Q: What does r2SCAN meta-GGA give for LaIrCu (Pnma, no. 62)?
A: The density is 11.05 g/cc, the decomposition energy ΔEd (compound minus competing phases) is 106 meV atom⁻¹, the E_coh per atom is 5.43 eV/atom and the density of states at the Fermi level is 0.35 per eV per atom.